the Bethe-Salpeter equation for an X-ray absorption spectrum (on r2SCAN's bands) run on InF3 in R-3c finished: BSE-calculated cross-section σ at the first peak of the fluorine K-edge NEXAFS spectrum = 1.30 Mb
the Bethe-Salpeter equation for an X-ray absorption spectrum (on r2SCAN's bands) run on Rb2GeBr2F4 in I4/mmm finished: BSE-calculated cross-section σ at the first peak of the fluorine K-edge NEXAFS spectrum = 1.51 Mb
the Bethe-Salpeter equation for an X-ray absorption spectrum (on r2SCAN's bands) run on NaCa2PrF8 in I4/mmm finished: BSE-calculated cross-section σ at the first peak of the fluorine K-edge NEXAFS spectrum = 1.01 Mb
the Bethe-Salpeter equation for an X-ray absorption spectrum (on r2SCAN's bands) run on SnS2O6F2 in P21/c (remark: at one of F's 2 sites) finished: BSE-calculated cross-section σ at the first peak of the fluorine K-edge NEXAFS spectrum = 3.15 Mb
the Bethe-Salpeter equation for an X-ray absorption spectrum (on r2SCAN's bands) run on SF6 in C2/m (remark: at one of F's 6 sites) finished: BSE-calculated cross-section σ at the first peak of the fluorine K-edge NEXAFS spectrum = 2.89 Mb